Computed values

Crystal  Symmetry  Method  Remark  Result
CaPtSn  No. 62  r²SCAN  -  average volume per atom 22.4 A^3/atom
LaRhH3  Pm-3m  linear response in PBEsol  -  electron-phonon mass enhancement parameter λ 0.56
Ag$_{2}$HgSI$_{2}$  No. 36  r²SCAN+D4  -  electron density-of-states effective mass 0.28 mₑ; closest approach in energy of the next band to the lowest conduction band in the vicinity of the CBM 1.05 eV; m*$_{e}$ along the lightest axis 0.24 mₑ; electron effective mass in the heaviest direction 0.35 mₑ; splitting between the lowest and next conduction bands at the conduction band minimum 1.18 eV; hole DOS mass 2.17 mₑ
Sr$_{2}$PBr  No. 166  r²SCAN+rVV10  -  net magnetization 0.00 Bohr magnetons per atom
Rb$_{2}$PbSb$_{4}$Te$_{8}$  No. 10  r²SCAN+rVV10  -  average volume per atom 35.9 A^3/atom
C14 HfAl$_{2}$  No. 194  GGA-PBEsol  -  average linear CTE at 300 K from full quasi-harmonic PBEsol calculations 10.3 ppm/°C; degree of compensation of positive thermal expansion by NTE modes at T = 300 K, calculated with PBEsol 0.0 %
TlBiTi$_{2}$O$_{6}$  No. 160  HSE06, of the electrons alone, at long wavelengths  -  birefringence δ 0.276; refraction index 2.406
potassium hexabromopalladate  No. 148  r²SCAN+rVV10  -  highest hole effective mass in any crystal direction 1.71 mₑ; separation ΔE between the top valence band and the next lower band at the hole band edge 0.00 eV; highest conduction- or valence-band effective mass m* in any direction 1.71 mₑ; larger of the electron and hole density-of-states effective masses 4.79 mₑ
KBaP  Pnma  r²SCAN+rVV10  -  average volume per atom 37.1 A^3/atom
CaPO3  C2/m  r²SCAN  -  net magnetization 0.00 Bohr magnetons per atom
Hf2IrSi  Amm2  a learned potential, on a structure that the potential relaxed and DFT didn't  -  volume of the MLFF-optimized structure without DFT optimization 17.87 A^3/atom; E$_{f}$ (MLIP energy and geometry, not DFT-relaxed) -0.887 eV per atom; ML-potential decomposition energy (negative if stable, structure relaxed by the potential and not by DFT) 76 meV/atom
Na$_{2}$SnI$_{4}$  No. 63  r²SCAN+rVV10 with independent particles and HSE06's gap, where absorption reaches 1 per μm  by direct transitions alone, 0.06 eV above the indirect gap  photon energy at which the absorption coefficient reaches 1 μm⁻¹ 2.07 eV
LiZnGa  P3m1  GGA-PBEsol  -  heat of formation -0.09 eV per atom
LaIrGe  No. 187  GGA-PBE  -  average volume per atom 22.7 A^3/atom
RbSb(BF$_{4}$)F$_{3}$  No. 4  r²SCAN  -  theoretical density 2.98 g/cm³; decomposition energy ΔE$_{d}$ (compound minus competing phases) 51 meV/atom; cohesion energy 4.46 eV per atom
CuHgSI  No. 33  r²SCAN, averaged at 300 K  -  average hole effective mass 1.486 mₑ